At the TM level, bromine-site selenium (SeBr) in palladous bromide in P4<sub>2</sub>/mnm (dopant: Se, 6.25%) shows a mean density of states in a window of roughly ±0.4 eV centred on E<sub>F</sub> of 0.527 states/eV per atom.
According to rVV10, In substituting for Al in A15 Mo3Al in Pm-3n (1 in 8) has a mean density of states in a window of roughly ±0.4 eV centred on E<sub>F</sub> of 0.460 states/eV per atom.
According to r2SCAN+rVV10, the Zr-Nb-Ni compound ZrNb<sub>7</sub>Ni in Imm2 has a mean density of states in a window of roughly ±0.4 eV centred on E<sub>F</sub> of 1.020 states/eV per atom.
According to MGGAC, cobalt-site cadmium (CdCo) in Co-Fe-Al compound Co<sub>2</sub>FeAl in Fm-3m (site fraction 1/16) has a mean density of states in a window of roughly ±0.4 eV centred on E<sub>F</sub> of 0.255 states/eV per atom, a spin polarization around the Fermi energy of 30.44 %, a total spin moment m<sub>s</sub> of the cell of 42.96 Bohr magnetons and a maximum spin magnetic moment on a single atom of 3.037 Bohr magnetons.
At the r2SCAN meta-GGA level, the Ca-La-Y compound CaLa<sub>9</sub>Y<sub>2</sub> in P4/mmm shows a mean density of states in a window of roughly ±0.4 eV centred on E<sub>F</sub> of 1.472 states/eV per atom.
At the MGGAC level, Hf<sub>2</sub>Nb<sub>2</sub>S<sub>5</sub>Te<sub>3</sub> in Pm shows a mean density of states in a window of roughly ±0.4 eV centred on E<sub>F</sub> of 0.474 states/eV per atom.
At the vdW-DF2 level, HfZrSn in Pnma shows a mean density of states in a window of roughly ±0.4 eV centred on E<sub>F</sub> of 0.839 states/eV per atom.
According to HSE06 hybrid DFT, niobium-site tin (SnNb) (site 1 of 2) in cobalt niobium sulfide CoNb<sub>3</sub>S<sub>6</sub> in P6<sub>3</sub>22 (site fraction 1/12) (remark: doubtful: a missing or small moment may come from starting with too little spin, or none) has a mean density of states in a window of roughly ±0.4 eV centred on E<sub>F</sub> of 0.222 states/eV per atom.
According to r2SCAN-L, a neutral missing silicon atom (VSi) (site 1 of 7) in Ge<sub>2</sub>Si<sub>7</sub>C in R3m (supercell of 30 atoms) has a mean density of states in a window of roughly ±0.4 eV centred on E<sub>F</sub> of 0.137 states/eV per atom.
At the OFR2 level, the Y-Sc-Pt compound Y<sub>5</sub>ScPt<sub>6</sub> in C2/m shows a mean density of states in a window of roughly ±0.4 eV centred on E<sub>F</sub> of 0.570 states/eV per atom.
At the PBEsol+SOC level, the Y-Ir-Pd compound Y<sub>3</sub>Ir<sub>2</sub>Pd in Cmmm shows a mean density of states in a window of roughly ±0.4 eV centred on E<sub>F</sub> of 0.458 states/eV per atom.
At the r2SCAN+rVV10 level, neutral interstitial sulfur (S<sub>i</sub>) in cobalt nickel sulfide CoNi<sub>5</sub>S<sub>8</sub> in I-4m2 (supercell of 28 atoms) shows a mean density of states in a window of roughly ±0.4 eV centred on E<sub>F</sub> of 0.534 states/eV per atom.